HSE06 on r2SCAN geometries predicts that an H atom (neighbours In at 1.85 Å (which has 4 O), In at 1.90 Å (4 O); nearest O at 2.59 and 2.60 Å) at interstitial H (charge -1; as H on metal; nearest metals In at 1.8 Å, In at 1.9 Å, Ga at 3.1 Å, Ga at 3.2 Å and Zn at 3.4 Å) in amorphous InGaZnO4 (remark: such values missed their lab check, which had only other elements; a learned potential made the glass; usually not the lowest form at this charge; includes a lasting rearrangement of the glass) has a nuclear quadrupole coupling constant C_Q of ²H of 0.064 MHz and a quadrupole asymmetry parameter η of 0.33.